Calculated properties

We ran r2SCAN molecular dynamics on one impact of a neutral 50 eV Ar atom on SiO₂ α-quartz (0001) surface with 9.7 geminal SiOH per square nanometre after addition of 5.6 HF per square nanometre (normal incidence, aimed 0.1 Å from the highest Si atom, on a line passing 0.63 Å from O 3.1 Å above the top and 0.63 Å from H 2.6 Å above the top, slab at 0 K) (remark: one trajectory, not a mean) and found that its maximum depth d_max of Ar below the topmost host atom (negative above it) is -0.73 angstrom, its shortest distance reached between the projectile and any fluorine atom is 1.93 angstrom, its shortest distance reached between the projectile and any hydrogen atom is 1.53 angstrom, its shortest distance reached between the projectile and any oxygen atom is 1.48 angstrom and its shortest distance reached between the projectile and any silicon atom is 3.13 angstrom.

When fluorine-doped rutile GeO₂ (P42/mnm), 2.08% O-site substitution, 1.5×10²¹ cm⁻³ (neutral dopants in a periodic supercell, undoped r2SCAN lattice parameters, without SOC) is calculated with TASK on r2SCAN geometries (remark: the same calculation in HSE06 missed its lab check), the computed change in Eg with doping (host-like valence edge to host-like conduction edge) is -0.074 eV.

We ran r2SCAN ΔSCF on a Te-site vacancy (V_Te) in CdTe (charge +2, atom: Cd with 3 Te at 2.76 Å, 3.6 Å from the defect) (remark: such values missed their lab check, which had only other elements) and found that its change in cadmium 3d binding energy from its perfect-crystal value is 0.95 eV, its initial-state term of ΔEB(Cd 3d) (defective minus perfect crystal) is 0.87 eV and its final-state relaxation contribution to the Cd 3d BE shift from the perfect-lattice value is 0.08 eV.

When AlH(CH₃)₂ on Al/Sc-terminated Al₃Sc(111) + 2.5 Me-amd/nm² precoverage (2.03 nm² cell, Me-amd: N,N'-dimethylacetamidinate) is calculated with RPBE//rev-vdW-DF2 (remark: the same calculation in rev-vdW-DF2 missed its lab check on clean surfaces), the surface binding energy of the adsorbate, Eb (negative if bound) is 0.51 eV.

When an ordered monolayer of the carboxylic acid C8H8O2 (R-COOH → RCOO* + ½ H2, R = benzyl) on bare Ag(111) surface (molecules packed at 3.97 per nm², 2 to a cell) is calculated with r2SCAN+rVV10 on rev-vdW-DF2 geometries (remark: this kind of calculation missed its lab check; such changes were mostly too negative), the ΔWF upon coating is -0.05 eV.

We ran PBEsol on r2SCAN+rVV10 geometries on a shorted MIM structure with TiN(001) plates and a (001)-oriented P4mm KNbO₃ insulator (16 cation planes thick, ending in NbO2 below and KO above, rock-salt TiN strained to fit the film, started as one domain, polarized away from the top interface) (remark: the same calculation in HSE06 missed its lab check; the electrode is strained by up to 6.0%; sensitive to the k-mesh; carriers spilled into the film in r2SCAN+rVV10, so barriers and fields reflect a pinned band edge, not the interface) and found that its Schottky barrier for electrons ΦBn (P away from the contact) is -0.43 eV, its conduction-band offset from the electrode Fermi level (P toward the interface) is -0.34 eV, its depth of the valence-band maximum below the electrode Fermi level (P away from the interface) is 1.98 eV and its hole Schottky barrier height with polarization pointing toward the interface is 1.89 eV.

When Y on B's site in cubic BAs (F-43m) (charge +2, Y relaxed off the site, no free-carrier scattering, 1e20 defects/cm³) is calculated with r2SCAN + T-matrix and Boltzmann transport (remark: this method missed its lab check on dopants that give free carriers; rough, as its electronic state depends on the k-points; sensitive to a small gap between the defect's levels), the avg. phonon-defect scattering rate (ΔM only, f = 1.5 THz) is 0.29 ns⁻¹, the avg. phonon-defect scattering rate (ΔM only, f = 2 THz) is 1.1 ns⁻¹, the avg. phonon-defect scattering rate (ΔM only, f = 3 THz) is 11 ns⁻¹, the avg. phonon-defect scattering rate (ΔM only, f = 4 THz) is 78 ns⁻¹, the avg. phonon-defect scattering rate (ΔM only, f = 6 THz) is 30 ns⁻¹ and the avg. phonon-defect scattering rate (ΔM only, f = 8 THz) is 28 ns⁻¹.

We ran r2SCAN+rVV10 on one H2O molecule on free-standing graphene with a 16-atom hole (four rings, fused as in pyrene) whose 10 rim atoms each carry one F (in the physisorbed state) and found that its out-of-plane distance of the mass center from the middle plane of the sheet is 1.85 angstrom, its COM-to-defect-center distance projected onto the sheet plane is 2.40 angstrom, its angle between the line from the molecule's O to the mean of its H and the normal that points away from the sheet is 126 degrees, its net Bader charge on the molecule is 0.01 e, its nearest H–F distance (H in the molecule, F in the sheet) is 2.11 angstrom and its max. O–H bond length in the guest molecule is 0.965 angstrom.

We ran DFT-r2SCAN on an O atom (neighbours Zn at 1.96 Å (which has 4 O), In at 2.09 Å (4 O), In at 2.12 Å (4 O), Zn at 2.45 Å (4 O); 2.56 Å from the defect) at an O vacancy holding one H (charge +1; as H on metal; the missing O was bonded to 1 In, 1 Ga and 2 Zn; nearest metals Ga at 1.8 Å, Zn at 2.0 Å, In at 2.5 Å, Zn at 2.6 Å and Ga at 3.2 Å) in amorphous InGaZnO_x (In/Ga/Zn molar ratio 1/1/4) (remark: such values missed their lab check; a learned potential made the glass) and found that its ¹⁷O quadrupole coupling C_Q (eQV_zz/h) is -3.48 MHz and its EFG asymmetry parameter η is 0.66.

We ran RPBE//rev-vdW-DF2 on the reaction Si3H8* → SiH3SiH2* + SiH3* on Ni-terminated δ-Ni2Si(100) (axes b < a < c) precovered with 2.9 CH2CHCH2 per nm² (1.05 nm² of surface per periodic cell) (remark: the layer rearranges into a higher form than its reference, and a lower one may exist; an adsorbate has partly split) and found that its reverse activation barrier from the separately adsorbed products is 1.44 eV.

When a C atom (in C2H5Zn; bonded to 2 H, C and Zn) of reacted ZnEt2 (split into C2H5Zn (on F) and C2H5 (on Al)) on (0001) surface of AlN with three fluorine atoms for every four outermost aluminum atoms (surface coverage 1.00 nm⁻²) is calculated with r2SCAN ΔSCF on r2SCAN+rVV10 geometries (remark: its lab check passed, but had no case like this; the slab has an unscreened polarization field; the slab's own field lowers the top's lines by roughly 0.55 eV against the substrate's; other products may be lower), the EB(C 1s) (adsorbate-free surface E_vac = 0, calibrated to one experimental line) is 288.89 eV.

When the reaction Hf(NMe2)2* + F* + Ga(NMe2)3(g) → Hf(NMe2)3* + GaF(NMe2)2(g) at a top Hf atom (originally bonded to 6 F; already out on the surface, 6.3 Å from its lattice site) on F-terminated m-HfO₂(-111) (18.3 F nm⁻²) (rebuilt surface, 1.31 nm² simulation cell) is calculated with ωB97M-V//r2SCAN+rVV10 (remark: not checked against measurements; includes a rearrangement of the surface; the last uptake includes an O atom's return to its site; the surface has many rebuilt forms, and lower ones may exist; the surface is metastable, as it has a lower form), the reaction energy of the ligand uptake step is 0.71 eV.

When an extra beryllium atom in porous organosilicate glass (SiCOH) with a 2:3 methyl-to-Si ratio (Fermi energy at midgap) is calculated with DFT-r2SCAN (remark: not checked against measurements; the glass is a bond-switching model; no lower charge was tried), the most stable charge state is 0.00 e.

When an O atom (bonded to 2 Zr at 2.02 to 2.20 Å and 1 W at 2.09 Å; 2.4 Å from the defect's centre; 1.8 Å into the orthorhombic Hf0.5Zr0.5O2 from the electrode's outer plane that the polarization points towards) at F on O's site (2.4 Å into the orthorhombic Hf0.5Zr0.5O2 from the electrode's outer plane that the polarization points towards) in a stack of o-phase Hf₀.₅Zr₀.₅O₂ with W(001) top and bottom electrodes and 6.0 added O per nm² is calculated with LAK ΔSCF on r2SCAN geometries (remark: atoms' shifts narrowly missed their lab check; one small model of the interface; the stack has a lower, rebuilt form; the shift's zero is unsure by a few tenths of an eV), the oxygen 1s binding-energy shift relative to the mean line of defect-free orthorhombic Hf₀.₅Zr₀.₅O₂ atoms 3 to 5.5 Å from the metal is -0.44 eV.

We ran HSE06 on r2SCAN geometries on 3C-SiC (space group F-43m) doped with 3.0×10²¹ cm⁻³ S occupying 6.25% of the Si sites (ordered doping, neutral 3m-symmetry centers, lattice parameters constrained to undoped r2SCAN values, excluding spin-orbit coupling) (remark: not checked against measurements; another form is close in energy, and other methods may prefer it) and found that its computed energy gap between the highest occupied and lowest unoccupied bands of the doped cell on the k-point mesh is 0.874 eV.

We ran PBEsol + non-self-consistent spin-orbit coupling on rescaled r2SCAN geometries on an unsupported (110) film with a thickness of 1.09 nm, made of Ru₂Al₃ (I4/mmm) (thickness of 5 atomic planes) and found that its g(EF), electronic density of states per atom at the Fermi level is 0.467 states/(eV atom).

We ran DFT (LDA) on perovskite CaTiO₃ with 1 La and 1 K for Ca per 8 formula units (lowest arrangement found, stress-free, space group R3, pseudocubic axes a ≤ b ≤ c) (remark: the same calculation in PBEsol on the r2SCAN+rVV10 structure missed its lab check) and found that its optical dielectric constant along the a axis is 6.06, its ion-clamped dielectric constant along b is 6.06 and its c-axis electronic dielectric constant is 6.06.

When Os_Mo at a ⟨100⟩-type edge dislocation in Mo (Im-3m) (dislocation with b = ⟨100⟩ lying along ⟨011⟩ in the (011) slip plane, defect–image distance 8.9 Å along the line) is calculated with DFT-PBEsol (remark: the same calculation in r2SCAN missed its lab check in other metals), the defect–dislocation interaction energy, with attraction counted as positive is 1.05 eV.

We ran optB88-vdW//rev-vdW-DF2 on NH₂NH on CO/Rh(111) at a precoverage of 9.9 CO/nm² (1.01 nm² of surface per periodic cell) (remark: the same calculation in rev-vdW-DF2 missed its lab check on clean surfaces) and found that its energy of formation from NH₃(g) and H₂(g) is 0.51 eV and its change in adsorption energy relative to the clean surface (positive = weaker binding) is 0.03 eV.

When a Ni monomer on Ir(110) is calculated with transition-state theory on RPBE with PBEsol's prefactor (remark: the same calculation in r2SCAN+rVV10 missed its lab check on barriers), the single-path hopping rate in the second most favourable direction at 25 °C is 1.5e-07 s⁻¹, the single-path hopping rate in the second most favourable direction at 100 °C is 0.0011 s⁻¹, the single-path hopping rate in the second most favourable direction at 250 °C is 25 s⁻¹ and the single-path hopping rate in the second most favourable direction at 400 °C is 6900 s⁻¹.

When the reaction Ga(HCOO)3* → Ga(HCOO)3(g) at the added Ga atom (originally bonded to 6 F) on (01-12) surface of GaF₃ with one extra GaF₃ unit (simulation cell with a 2.01 nm² cross-section parallel to the surface) is calculated with ωB97M-V//r2SCAN+rVV10 (remark: not checked against measurements; a state is an ion pair, not a neutral adsorbed molecule; a state may be metastable), the desorption energy of the volatile etch product is 3.53 eV.

We ran r2SCAN+rVV10 on a bilayer of GaSe-type In2SeTe (Se-In-In-Te from the bottom) in AbbA CaaC stacking (sites labeled bottom to top, uppercase for anions and lowercase for cations) (remark: not checked against measurements) and found that its computed band gap is 1.22 eV.

When Ti-O bond scission in Ti(OH)₃-OSi(OH)₃ (Ti silicate cluster model) by aqueous HF in the presence of H₃O⁺ (explicit solvation by 3 extra waters, 1 molar etchant in preassociated form, bond from metal to entering group formed first) is calculated with r2SCAN-D4/SMD//B3LYP-D4 (remark: this method missed its lab check; a structure keeps a stray imaginary mode; includes the metal's uptake of water; the metal may hold too few waters; forms with a further bridge, which can be much lower, were left out), the ΔG of TS2 vs. separated reactants (H transfer, 25 °C) is -38.9 kJ mol⁻¹.

We ran ωB97M-V/SMD//B3LYP-D4 on hydrolysis of the Si–Ge bond in the SiGe cluster model Si(GeH₃)(OH)₂-GeH₃ by H2O in aqueous solution (associative pathway in pure water, 6 extra explicit H2O) (remark: this method missed its lab check; ωB97M-V's barriers for Ge and SiGe are far above those from measured etch rates) and found that its free energy of activation ΔG_act (25 °C, max. rise from reactants or any prior minimum) is 73.7 kJ mol⁻¹ and its log₁₀(k_TST/s⁻¹) per bond (pure H₂O, 25 °C) is -0.1.

We ran ωB97X-D3(BJ) on the gas-phase abstraction Co(tmeda)Cl₂ + O → Co(CH₃N(CH₂)CH₂CH₂N(CH₃)CH₃)Cl₂ + OH (tmeda: tetramethylethylenediamine) and found that its bond length r(C–H) (reactant 1, reacting bond) is 1.10 angstrom, its Mayer bond order of the reacting C-H bond in the first reactant is 0.95, its Hirshfeld atomic charge on cobalt in reactant 1 is 0.26 e and its Hirshfeld partial charge on C at the reaction center of the first reactant is -0.06 e.

When the Ga-N pair (Ga_As–N_As) in GaAs (charge +1, spin 1/2, about C1 symmetry, nucleus: Ga with 1 N at 2.03 Å, 1 Ga at 2.46 Å and 2 As at 2.54 to 2.58 Å, 2.46 Å from the atom with the most spin) is calculated with DFT-HSE06 (remark: rough, as it's sensitive to the k-mesh; the isotropic part lacks core polarization), the Fermi contact term for ⁶⁹Ga is 42.7 MHz and the axial hyperfine coupling constant b of ⁶⁹Ga (with A∥ = a + 2b) is 14.6 MHz.

When a free-standing (100) film of 6 cation layers cut from polar orthorhombic (Pca21) HfO2 (polar axis c, 1×2 cell, bare, doped with 1 Al for Hf and 1 F for O per 51 Å² cell, dopants in the outermost cation layer) is calculated with r2SCAN on r2SCAN+rVV10 geometries (remark: not checked against measurements), the incorporation energy per Al (corundum-type α-Al2O3 and HF → monoclinic HfO₂ and H₂O) is -1.636 eV per Al and the doping-induced shift of the dopant-side vacuum level relative to the far-side vacuum level is 0.77 eV.

When the S-S pair (S_O–S_O) in monoclinic HfO₂ (P2₁/c) (net charge -1, electron spin 1/2, host O sites with 3 bonds to Hf averaging 2.08 Å and 3 averaging 2.08 Å, symmetry close to C1) is calculated with DD-PBE0 on HSE06 geometries, the net unpaired spin on all hafnium atoms combined is 0.64 electrons, the net unpaired spin on all oxygen atoms combined is 0.34 electrons and the net unpaired spin on all sulfur atoms combined is 0.02 electrons.

We ran ωB97X-D3(BJ) on the reactant complex of the gas-phase ligand exchange TaH(CH3)3Cl + BH3 → TaH2(CH3)3 + BH2Cl (singlet) and found that its B–Cl distance (bond formed in the reaction) is 3.49 angstrom and its MBO of the B–Cl bond that forms in the reaction is 0.00.

We ran ωB97X-D3(BJ) on gaseous Ga(CH3C(O)O)F2 and found that its dipole moment μ is 4.73 D.

We ran transition-state theory on PBEsol on a single Ta adatom at a close-packed step on vicinal Nb(110) (remark: the same calculation in r2SCAN+rVV10 missed its lab check on barriers; the prefactor is assumed, and may be tenfold off) and found that its step-edge exchange rate per path for adatom descent at 25 °C is 1.4e+08 s⁻¹, its step-edge exchange rate per path for adatom descent at 100 °C is 8.7e+08 s⁻¹, its step-edge exchange rate per path for adatom descent at 250 °C is 6.9e+09 s⁻¹ and its step-edge exchange rate per path for adatom descent at 400 °C is 2.2e+10 s⁻¹.

We ran r2SCAN ΔSCF on r2SCAN+rVV10 geometries on a surface Zr atom (bonded to 6 O, and to S of the adsorbate; 1.1 Å below the adsorbate-free surface's top heavy atom) beside intact adsorbed BuSH on bare monoclinic ZrO2(-111) (coverage 0.75 per nm²) (remark: its lab check passed, but had no case like this; at best metastable, as a reacted form is lower; less sure for a transition metal in a compound) and found that its Zr 3d5/2 core-level shift with respect to the substrate line is 0.07 eV, its initial-state part of BE(Zr 3d5/2) − BE(substrate Zr 3d5/2) is 0.12 eV and its final-state (screening) contribution to the Zr 3d5/2 binding energy shift from the substrate line is -0.05 eV.